Compound, Case, Theory, Remark, ⁶⁹Ga isotropic hyperfine coupling [MHz], "b(⁶⁹Ga) (axial hf term, A∥ = a + 2b) [MHz]"
wurtzite gallium mononitride, "Tiᵢ defect, charge +3, spin 1/2, about Cs symmetry, nucleus: Ga with 4 N at 1.91 to 2.01 Å, 2.81 Å from the atom with the most spin", HSE06 hybrid DFT, the isotropic part lacks core polarization, 34.9, 1.23